Calculated properties

compound & space group & case & functional & remark & atomic spin population (Voronoi partitioning) [electrons] \\
\hline
hafnium(IV) oxide & Pca2$_1$ & Zr$_\text{Hf}$, charge -1, spin 1/2, about C1 symmetry, nucleus: Hf with 7 O at 2.05 to 2.23 Å, 3.39 Å from the atom with the most spin & r2SCAN on HSE06 geometries & the electron may be partly the host's own & 0.034 \\